[HSE06@PBE] HfZrO4 in Pc, -1% biaxial strain in the (001) plane: calculated band gap = 6.03 eV
[PBE+D3(BJ)] NbWS3Se in C2/m, biaxial ε_∥ = -1.5%, (100) plane: calculated band gap = 0.00 eV